Simulation summary

Formula	Space group	System	Functional	Remark	Result
orthorhombic RbKPdBr4	Pmmm, no. 47	[001], [100] shear strain component = +3.38%	r²SCAN	-	computed minimum vertical band gap 1.498 eV
AgCu2AuSn2	I4mm	+5.4% shear strain between [110] and [001]	r²SCAN	doubtful: two programs disagree under PBEsol	longest Ag bond length in the first coordination shell 3.327 angstrom
trigonal AuSnSb	P3m1, no. 156	under 1.5 GPa	GGA-PBEsol	without LO-TO splitting	highest optical phonon frequency at Γ 134 1/cm
cubic MgScZnNi	F-43m, no. 216	-	SOGGA	-	ΔHf -0.27 eV atom⁻¹